| crystal | space group | method | result |
|---|---|---|---|
| ThCr2Si2-type Co<sub>2</sub>RbSe<sub>2</sub> | - | r2SCAN | principal EFG component V<sub>zz</sub> at the Rb site -3.70 ×10²¹ V/m²; asymmetry parameter η of the Rb EFG tensor 0.54; size of the Rb NMR quadrupolar coupling C<sub>Q</sub> 12.0 MHz; Rb NQR frequency ν<sub>NQR</sub> (highest line) 6.26 MHz; principal EFG component V<sub>zz</sub> at the Co site 8.81 ×10²¹ V/m²; asymmetry parameter η of the Co EFG tensor 0.43 |
| C<sub>2</sub>H<sub>8</sub>INS | P2<sub>1</sub>/c | r2SCAN+rVV10 | principal EFG component V<sub>zz</sub> at the N site 1.40 ×10²¹ V/m²; asymmetry parameter η of the N EFG tensor 0.28; size of the N NMR quadrupolar coupling C<sub>Q</sub> 0.694 MHz; N NQR frequency ν<sub>NQR</sub> (highest line) 0.569 MHz; principal EFG component V<sub>zz</sub> at the S site -23.4 ×10²¹ V/m²; asymmetry parameter η of the S EFG tensor 0.67 |
| barium yttrium manganese sulfide BaYMnS<sub>4</sub> | P-1 | r2SCAN | principal EFG component V<sub>zz</sub> at the Ba site -6.98 ×10²¹ V/m²; asymmetry parameter η of the Ba EFG tensor 0.42; size of the Ba NMR quadrupolar coupling C<sub>Q</sub> 39.8 MHz; Ba NQR frequency ν<sub>NQR</sub> (highest line) 20.5 MHz; principal EFG component V<sub>zz</sub> at the Y site 5.49 ×10²¹ V/m²; asymmetry parameter η of the Y EFG tensor 0.54 |
| C<sub>10</sub>H<sub>8</sub>CdN<sub>2</sub>O<sub>2</sub>S<sub>2</sub> | P2<sub>1</sub>/c | r2SCAN+rVV10 | principal EFG component V<sub>zz</sub> at the N site 4.56 ×10²¹ V/m²; asymmetry parameter η of the N EFG tensor 0.62; size of the N NMR quadrupolar coupling C<sub>Q</sub> 2.25 MHz; N NQR frequency ν<sub>NQR</sub> (highest line) 2.04 MHz; principal EFG component V<sub>zz</sub> at the Cd site -11.2 ×10²¹ V/m²; asymmetry parameter η of the Cd EFG tensor 0.22 |
| CoGaRhO4 | P4122 | r2SCAN+U | principal EFG component V<sub>zz</sub> at the Co site 0.168 ×10²¹ V/m²; asymmetry parameter η of the Co EFG tensor 0.49; size of the Co NMR quadrupolar coupling C<sub>Q</sub> 1.70 MHz; Co NQR frequency ν<sub>NQR</sub> (highest line) 0.356 MHz; principal EFG component V<sub>zz</sub> at the Ga site -1.56 ×10²¹ V/m²; asymmetry parameter η of the Ga EFG tensor 0.32 |
| Ca2Pd4AgSb3 | P-4m2 | r2SCAN | principal EFG component V<sub>zz</sub> at the Ca site 0.52 ×10²¹ V/m²; asymmetry parameter η of the Ca EFG tensor 0.08; size of the Ca NMR quadrupolar coupling C<sub>Q</sub> 0.513 MHz; Ca NQR frequency ν<sub>NQR</sub> (highest line) 0.110 MHz; principal EFG component V<sub>zz</sub> at the Ag site 4.94 ×10²¹ V/m²; asymmetry parameter η of the Ag EFG tensor 0.00 |
| niobium rhodium antimonide Nb<sub>6</sub>RhSb | Pm-3 | r2SCAN | principal EFG component V<sub>zz</sub> at the Nb site -8.01 ×10²¹ V/m²; asymmetry parameter η of the Nb EFG tensor 0.45; size of the Nb NMR quadrupolar coupling C<sub>Q</sub> 62.0 MHz; Nb NQR frequency ν<sub>NQR</sub> (highest line) 10.2 MHz; principal EFG component V<sub>zz</sub> at the Rh site 0.00 ×10²¹ V/m²; principal EFG component V<sub>zz</sub> at the Sb site 0.00 ×10²¹ V/m² |
| Mg-Au compound MgAu<sub>7</sub> | Fm-3m | r2SCAN | principal EFG component V<sub>zz</sub> at the Mg site 0.00 ×10²¹ V/m² |
| CrMnLaCaO<sub>6</sub> | Pc | r2SCAN+U | principal EFG component V<sub>zz</sub> at the Cr site 0.161 ×10²¹ V/m²; asymmetry parameter η of the Cr EFG tensor 0.51; size of the Cr NMR quadrupolar coupling C<sub>Q</sub> 0.583 MHz; Cr NQR frequency ν<sub>NQR</sub> (highest line) 0.304 MHz |
| BaAl2Se4 | Cccm | r2SCAN+rVV10 | principal EFG component V<sub>zz</sub> at the Ba site 6.33 ×10²¹ V/m²; asymmetry parameter η of the Ba EFG tensor 0.21; size of the Ba NMR quadrupolar coupling C<sub>Q</sub> 36.1 MHz; Ba NQR frequency ν<sub>NQR</sub> (highest line) 18.2 MHz; principal EFG component V<sub>zz</sub> at the Al site -0.75 ×10²¹ V/m²; asymmetry parameter η of the Al EFG tensor 0.22 |
| calcium cobalt tin carbide Ca<sub>2</sub>Co<sub>2</sub>Sn<sub>2</sub>C | C2/m | r2SCAN | principal EFG component V<sub>zz</sub> at the Ca site -0.81 ×10²¹ V/m²; asymmetry parameter η of the Ca EFG tensor 0.48; size of the Ca NMR quadrupolar coupling C<sub>Q</sub> 0.795 MHz; Ca NQR frequency ν<sub>NQR</sub> (highest line) 0.166 MHz; principal EFG component V<sub>zz</sub> at the Co site 3.83 ×10²¹ V/m²; asymmetry parameter η of the Co EFG tensor 0.31 |
| Fe-Ir-Al compound FeIr<sub>2</sub>Al<sub>4</sub> | R-3m | r2SCAN | principal EFG component V<sub>zz</sub> at the Fe site -6.94 ×10²¹ V/m²; asymmetry parameter η of the Fe EFG tensor 0.00 |
| strontium platinum silver germanide Sr<sub>2</sub>Pt<sub>3</sub>AgGe<sub>4</sub> | P-4m2 | r2SCAN | principal EFG component V<sub>zz</sub> at the Sr site 1.45 ×10²¹ V/m²; asymmetry parameter η of the Sr EFG tensor 0.92; size of the Sr NMR quadrupolar coupling C<sub>Q</sub> 10.7 MHz; Sr NQR frequency ν<sub>NQR</sub> (highest line) 1.65 MHz; principal EFG component V<sub>zz</sub> at the Ag site 4.21 ×10²¹ V/m²; asymmetry parameter η of the Ag EFG tensor 0.00 |
| hexagonal C2 Cu1 Sn1 Ti4 | P-6m2 | r2SCAN | principal EFG component V<sub>zz</sub> at the C site 0.18 ×10²¹ V/m²; asymmetry parameter η of the C EFG tensor 0.00 |
| KLiTlBr3 | P21/m | r2SCAN+rVV10 | principal EFG component V<sub>zz</sub> at the K site 0.91 ×10²¹ V/m²; asymmetry parameter η of the K EFG tensor 0.60; size of the K NMR quadrupolar coupling C<sub>Q</sub> 1.33 MHz; K NQR frequency ν<sub>NQR</sub> (highest line) 0.703 MHz; principal EFG component V<sub>zz</sub> at the Li site 0.048 ×10²¹ V/m²; asymmetry parameter η of the Li EFG tensor 0.90 |
| Hf3ZrCo | Cmmm | r2SCAN | principal EFG component V<sub>zz</sub> at the Zr site -5.10 ×10²¹ V/m²; asymmetry parameter η of the Zr EFG tensor 0.07; size of the Zr NMR quadrupolar coupling C<sub>Q</sub> 21.7 MHz; Zr NQR frequency ν<sub>NQR</sub> (highest line) 6.51 MHz; principal EFG component V<sub>zz</sub> at the Co site -4.17 ×10²¹ V/m²; asymmetry parameter η of the Co EFG tensor 0.23 |